Computed values

Within PBEsol, N diffusion along the Σ7 (0001) twist grain boundary in hcp Ru (remark: the same calculation in r2SCAN missed its lab check) is found to have an E(substitutional N) − E(most stable N state there) of 1.78 eV and an energy of the N interstitial relative to the lowest-energy N configuration there of 0.00 eV. diffusion of N through the fcc Ir lattice was studied in PBEsol (remark: the same calculation in r2SCAN missed its lab check), where its E(substitutional N) − E(most stable N state there) equals 0.96 eV and its energy of the N interstitial relative to the lowest-energy N configuration there equals 0.00 eV. Within PBEsol, N diffusion along the coherent interface of Ir(111) with Ru(0001) (1:1 lattice match, 0° rotation, strains of 0.5% and 0.5% in Ru) (remark: the same calculation in r2SCAN missed its lab check; an idealized interface) is found to have an E(substitutional N) − E(most stable N state there) of 1.18 eV and an energy of the N interstitial relative to the lowest-energy N configuration there of 0.00 eV. N diffusion along the Σ11 symmetric tilt grain boundary of fcc Au with boundary plane (113) and tilt axis [11̄0] was studied in RPBE (remark: the same calculation in r2SCAN missed its lab check), where its E(substitutional N) − E(most stable N state there) equals 0.07 eV and its energy of the N interstitial relative to the lowest-energy N configuration there equals 0.00 eV. diffusion of N along the Cu(111)–Ti(0001) coincidence boundary (4:3 lattice match, 30° rotation, strains of -0.6% and -0.6% in Ti) was studied in RPBE (remark: the same calculation in r2SCAN missed its lab check; an idealized interface; metastable, as the host can rebuild around the defect), where its E(substitutional N) − E(most stable N state there) equals 0.96 eV.